DFT results

crystal	symmetry	case	functional	remark	result
Sc(CH$_3$NC(CH$_3$)NCH$_2$) adspecies on (111)-oriented Al$_3$Sc ending in a mixed Al/Sc layer	-	-	r2SCAN+rVV10//rev-vdW-DF2	the same calculation in rev-vdW-DF2 missed its lab check	formation energy (reference phases: Sc(s), CH$_4$(g), NH$_3$(g), H$_2$(g)) 3.10 eV
baddeleyite-type hafnium dioxide	-	interstitial hydrogen adjacent to interstitial fluorine, charge +1, spin 1/2, about C1 symmetry, nucleus: Hf with 7 O at 2.07 to 2.20 Å, 2.17 Å from the atom with the most spin	PBEsol on HSE06 geometries	the isotropic part lacks core polarization	isotropic component of the ¹⁷⁷Hf hyperfine tensor -16.4 MHz; ¹⁷⁷Hf dipolar HFC A$_{dip}$ (A∥ = A$_{iso}$ + 2A_dip) -0.62 MHz
a-Al$_2$O$_3$ slab with 7.2 surface OH per nm²	-	reaction O-H* + HfCl4 → O-HfCl3* + HCl at a full inhibitor layer of ethanol (bound by EtOH + OH* → C2H5O* + H2O; 5.4 per nm²), less one molecule per cell,, 1.11 nm² cell	r2SCAN+rVV10	one patch of a glass that a learned potential made; the slab has a lower form	reacting H-Cl distance at the transition state 1.33 Å; reacting Hf-O distance at the transition state 2.07 Å; reacting O-H distance at the transition state 1.77 Å; reacting Hf-Cl distance at the transition state 2.85 Å
bare copper(111)	-	reaction MoCl5 → MoCl4* + Cl*, 0.88 nm² cell	RPBE//r2SCAN+rVV10	r2SCAN+rVV10 missed its lab check on barriers	ΔE‡ (from the adsorbed state) 0.20 eV; transition-state energy relative to the separated reactants -0.62 eV
single Sb atom on free-standing ML 1T-SnS$_2$ with a top-bottom S vacancy pair at the shortest possible separation	-	where it lands	r2SCAN+rVV10	the spin state depends on the k-mesh	total magnetic moment 1 Bohr magnetons
O-covered TiN(111) (1 ML O in the sites the next N layer would occupy), 1/3 of the O carrying H	-	reaction O-H* + Mo(NMe2)4 → O-Mo(NMe2)3* + HNMe2 (Mo(NMe2)4 = tetrakis(dimethylamido)molybdenum), 0.93 nm² cell	optB88-vdW//r2SCAN+rVV10	r2SCAN+rVV10 missed its lab check on barriers; from a constrained structure, not a true saddle	transition-state energy relative to the separated reactants -1.25 eV
α-quartz GeO2	P3121	vacancy of O, in its lowest form at each charge	r2SCAN	not checked against measurements	lowest eigenvalue of the elastic dipole tensor in charge state 0 (positive for lattice expansion) -6.2 eV; middle principal value of the elastic dipole tensor P$_{ij}$ at q = 0 (positive = expands the crystal) -1.7 eV; maximum eigenvalue of the elastic dipole tensor P$_{ij}$ for q = 0 (positive = expansive) 0.4 eV
4-layer stack of BN in Ab Bc Cb Ac stacking	-	sites lettered from the bottom, anions in capitals	rev-vdW-DF2 with spin-orbit coupling	not checked against measurements	VB edge position at K relative to E$_{vac}$ on the upper side -6.038 eV; proportion of the valence-band-edge state localised in layer 1 from the bottom 50 %; proportion of the valence-band-edge state localised in layer 2 from the bottom 0.00 %; proportion of the valence-band-edge state localised in layer 3 from the bottom 0.00 %; proportion of the valence-band-edge state localised in layer 4 from the bottom 50 %; E$_{CBM}$ at M w.r.t. the vacuum above the top surface -1.920 eV
the gas-phase dissociative ionization e⁻ + SF4Cl → SF3Cl + F⁺ + 2 e⁻	-	-	B2GP-PLYP-D3(BJ)//ωB97X-D3(BJ)	not checked against measurements	thermodynamic energy threshold E$_{thr}$ at 0 K 19.18 eV
O vacancy with 2 N in place of 2 O beside it near the interface of amorphous HfO$_2$ on amorphous InGa$_3$Zn$_2$O$_8$	-	0.2 Å into the amorphous HfO2 from interface 1	HISS	one site in one model; includes a wider rearrangement of the stack; a lower structure may be missing; the defect moves or rebonds away from this site; not checked against measurements	passivation reaction energy (negative if exothermic) exchanging atoms with N$_2$ molecules and O$_2$ molecules, Fermi level at mid-gap of amorphous InGa$_3$Zn$_2$O$_8$ 7.51 eV
otherwise H-covered Si(001)-2×1	-	reaction SiCl2(g) → SiCl2* (addition to dangling bonds; the Si atom bridges the two sites) at the two atoms of one dimer (bare Si and bare Si), 2.36 nm² cell	r2SCAN+rVV10	not checked against measurements; one of the step's bonds has already formed	adsorption energy before reaction, E(adsorbed) − E(separated) -2.08 eV
bixbyite In2O3	Ia-3	interstitial Cu, in the lowest form on its migration path	r2SCAN	a rival form or path lies close; the supercell may bias an open shell's anisotropy; not checked against measurements	minimum principal component of the elastic dipole tensor, charge state +2, Fermi level at the valence band maximum (positive for expansion) 3.8 eV; intermediate principal value of the force dipole tensor (elastic dipole, positive for dilation of the crystal) in the +2 charge state, E$_F$ at the valence band top 9.7 eV; highest elastic dipole principal value for the defect with charge +2, Fermi level at the top of the valence band (expansion positive) 13.3 eV
the gas-phase dissociation SiMe(NMe2)3 → Si(NMe2)3 + CH3	-	-	PBE0-D3(BJ)//ωB97X-D3(BJ)	not checked against measurements	bond strength (BDE, 0 K) 3.77 eV
decomposition of adsorbed CH$_3$CO to adsorbed CH$_3$ and adsorbed CO on the Rh(111) surface	-	-	r2SCAN+rVV10//rev-vdW-DF2	the same calculation in rev-vdW-DF2 missed its lab check; the slab's lower magnetic state isn't used	E$_a$ from the adsorbed reactant 1.06 eV
tetragonal (P42/nmc) HfO2 with Sc on 12.5% of the cation sites and compensating vacancies on 3.12% of the O sites	-	clamped to the polar phase's (111) plane at 0% biaxial strain, in its own lowest orientation, one quasi-random Hf28Sc4O62 cell	r2SCAN+rVV10	not checked against measurements; the tetragonal cell is distorted, and is tetragonal only on average	shortest edge length of the pseudo-cubic unit cell 5.061 Å; intermediate pseudocubic lattice parameter 5.064 Å; length of the longest pseudocubic cell edge 5.145 Å
LaAl$_2$Ge$_2$	P$\bar{3}$m1, #164	r2SCAN structure	r2SCAN	-	ρλ along the a axis at constant λ 13.4 ×10⁻¹⁶ Ω m²; product of bulk resistivity and electron mean free path for current along c, with constant mean free path 72.9 ×10⁻¹⁶ Ω m²; ρ$_{0λ}$ from the directionally averaged conductivity in the constant-mean-free-path approximation 18.4 ×10⁻¹⁶ Ω m²
substitutional Co on Al sites at the θ-CuAl$_2$ (112)[1$\bar{1}$0] symmetric tilt boundary	-	1.21 solute atoms per nm²	r2SCAN + Landauer transport	this method missed its lab check on pure metals' clean boundaries; may include another fault beside the boundary; a lower structure may exist; a lower, rearranged form isn't counted; may not be converged	ΔRA relative to the clean boundary 0.11 fΩ m²; specific resistance 0.698 fΩ m²; average reflection probability R 41.0 %; area-normalized Landauer conductance 0.5870 ×10¹⁵ S/m²
amorphous-phase InGaZnO$_4$	-	H atom (neighbours In at 1.86 Å (which has 4 O), In at 2.19 Å (5 O); nearest O at 2.47 and 2.50 Å) at interstitial H (charge -1; as H on metal; nearest metals In at 1.9 Å, In at 2.2 Å, Ga at 2.6 Å, Ga at 2.6 Å and Zn at 2.8 Å)	r2SCAN	such values missed their lab check, which had only other elements; a learned potential made the glass; usually not the lowest form at this charge	²H quadrupole coupling C_Q (eQV_zz/h) 0.032 MHz; quadrupolar asymmetry 0.35
the reaction CH3NCH2* → CH2NCH2* + H* on Hf/N-terminated HfN(100)	-	-	optB88-vdW//rev-vdW-DF2	the same calculation in rev-vdW-DF2 missed its lab check; the program warned about an electronic state	E$_a$ from the adsorbed reactant 0.54 eV; E$_a$,app (from the gas-phase reactant) -1.61 eV
α-cristobalite SiO2(101) with 4.9 single silanols per nm²	-	C atom (bonded to 3 H and N; one of 6 alike) of intact adsorbed Ga(NMe2)3, coverage 0.61 per nm²	r2SCAN ΔSCF on r2SCAN+rVV10 geometries	its lab check passed, but had no case like this; at best metastable, as a reacted form is lower	C 1s core-electron binding energy (CEBE) from the adsorbate-free substrate's vacuum level on a scale anchored to one measured line 291.25 eV
formation of C* and O* from CO* on Ru(0001) already covered by 5.9 CO per nm²	-	1.02 nm² cell	r2SCAN+rVV10//rev-vdW-DF2	the same calculation in rev-vdW-DF2 missed its lab check on clean surfaces' barriers; any barrier to entering the layer is left out	E$_a$,app (from the gas-phase reactant) 0.00 eV
180° domain wall on the (100) plane in tetragonal PbTi$_{0.583}$Zr$_{0.417}$O$_3$	-	one random arrangement of 180 sites	r2SCAN on r2SCAN+rVV10 geometries	not checked against measurements; the path didn't fully converge	mean DW migration barrier, planar wall, per step 46 mJ/m²
Si-Si oxidation in the SiH$_2$(SiH$_3$)-SiH$_3$ silicon cluster model by HOCl(aq)	-	3 further explicit waters, etchant at 1 mol/L, one-step oxidation	ωB97M-V/SMD//B3LYP-D4	this method missed its lab check	relative Gibbs energy of the pre-reactive complex (25 °C, separated reactants as zero) 29.3 kJ mol⁻¹; Gibbs energy of the transition state relative to the separated reactants (2 Si-O bonds form, Si-Si breaks, O-Cl breaks and 2 H transfers, 25 °C) 113.8 kJ/mol; G$_{rel}$ of the product complex (25 °C, reference: infinitely separated reactants) -394.2 kJ mol⁻¹
dissociation of adsorbed CNH into adsorbed CN and H on Si/Ti-terminated C54 TiSi$_2$(131) (a < b < c setting)	-	-	r2SCAN+rVV10//rev-vdW-DF2	not checked against measurements	ΔE of reaction with adsorbates at infinite separation 0.01 eV
NH adsorbed on β-Si3N4(0001) with 6.0 NH2 and 6.0 NH per nm²	-	coverage 0.67 per nm², intact	r2SCAN+rVV10	at best metastable, as a reacted form is lower in r2SCAN+rVV10	net charge of the adsorbed species by Bader partitioning -0.50 e; vacuum-level change caused by the adsorbate 0.17 eV; modulus of the adsorbate's Hirshfeld-projected spin magnetic moment 0.00 Bohr magnetons
amorphous phase of In-Ga-Zn-O with 2:2:1 cation stoichiometry	-	O atom (neighbours Zn at 1.91 Å (which has 4 O), In at 2.14 Å (6 O), In at 2.18 Å (5 O), In at 2.25 Å (6 O)), defect-free, quenched sample 1, 1 eV broadening, energy scale calibrated to ZnO's measured peak	r2SCAN with a full core hole	not checked against measurements; a learned potential made the glass	O K-edge absorption cross section at the 1st of 3 peaks 0.80 Mb; oxygen K-edge photoabsorption cross section at peak 2 of 3 0.94 Mb; O K-edge absorption cross section at the 3rd of 3 peaks 0.42 Mb
Pbcn-phase HfO$_2$ supercell with substitutional doping of 6.25 Sc per 100 cations and 3.12 F per 100 anions	-	stress-free, one quasi-random Hf30Sc2O62F2 cell	HSE06 on r2SCAN+rVV10 geometries	not checked against measurements	HOMO offset relative to the polar orthorhombic Pca2_1 phase, with levels aligned at the anions -0.38 eV; lowest unoccupied level relative to that of the polar Pca21 phase, aligned at the anions 0.04 eV
W	Im-3m	interstitial H	r2SCAN	not checked against measurements	formation energy relative to the most stable H site 0.00 eV
gas-phase reaction CI2 → CI + I	-	-	a collision-limit estimate on ωB97M(2)//PBE0-D3(BJ)	not checked against measurements	log10 k$_∞$ (s⁻¹), upper bound, 200 °C -6.1; log10 k$_∞$ (s⁻¹), upper bound, 300 °C -2.3; log10 k$_∞$ (s⁻¹), upper bound, 400 °C 0.4
the gas-phase reaction HfCl4 + Si(NH2)(OSiH3)3 → Hf(NH2)Cl3 + SiCl(OSiH3)3	-	second reactant: a molecular model of an amino group on oxide; surface modeled: silicon oxynitride	transition-state theory with Eckart tunneling on PW6B95-D3(BJ)//ωB97X-D3(BJ)	not checked against measurements; the pair has a much lower bound form, so the molecule may stay on the site instead; another of the model's groups binds in the highest saddle, which may lie too low; overstated, as the saddle lies below the reactants	log10 of the high-pressure-limit rate constant (cm³ molecule⁻¹ s⁻¹) at 100 °C -17.3; log10 of the high-pressure-limit rate constant (cm³ molecule⁻¹ s⁻¹) at 200 °C -17.4; log10 of the high-pressure-limit rate constant (cm³ molecule⁻¹ s⁻¹) at 300 °C -17.4; log10 of the high-pressure-limit rate constant (cm³ molecule⁻¹ s⁻¹) at 400 °C -17.4
hafnon (hafnium orthosilicate)	-	substitutional phosphorus on the silicon site, net spin 0 μB at charge -1 and 1 μB at charge -2	HSE06	it has rearranged away from the named sites; one charge is never the lowest (negative U)	configuration-coordinate difference ΔQ between the q = -1 and q = -2 equilibrium geometries 3.88 amu^½ Å; maximum atomic displacement between charge states -1 and -2 0.45 Å
fcc Ir(111) / one sheet of h-BN / fcc Ir(111) junction	-	listed from the bottom up, matched at 13:16:13 surface cells, strained by up to 1.2%, each crystal's close-packed rows turned from the last one's by 14° then 14°, the two leads twinned, taking the sheet's zigzag rows	PBEsol + Landauer transport	the same calculation in r2SCAN missed its lab check on sharp joins of pure metals; an idealized interface	specific resistance 5.09 fΩ m²; average reflection probability R 90.6 %; area-normalized Landauer conductance 0.1780 ×10¹⁵ S/m²